Calculated properties

HSE06 predicts that the (W_{Hf} + V_{O}) complex in ordered Hf0.5Zr0.5O2 (#7) (polar orthorhombic phase, Hf and Zr in alternate (001) planes, charge +3, spin 1/2, on the O site with 2 Hf and 2 Zr at a mean 2.19 Å, about C1 symmetry, nucleus: Hf with 7 O at 1.98 to 2.83 Å, 3.96 Å from the atom with the most spin) (remark: hardly checked against measurements for such a metal; the isotropic part lacks core polarization) has an isotropic ¹⁷⁷Hf hyperfine coupling a of 4.88 MHz and an axial ¹⁷⁷Hf hyperfine coupling b (A∥ = a + 2b) of 0.47 MHz. PBEsol on HSE06 geometries predicts that the (Lu_{Hf} + Si_{Hf}) complex in monoclinic HfO2 (#14) (charge 0, spin 1/2, about C1 symmetry, nucleus: Hf with 7 O at 2.05 to 2.23 Å, 2.16 Å from the atom with the most spin) (remark: a lower, rearranged state exists; the isotropic part lacks core polarization) has an isotropic ¹⁷⁷Hf hyperfine coupling a of -8.27 MHz and an axial ¹⁷⁷Hf hyperfine coupling b (A∥ = a + 2b) of -0.38 MHz.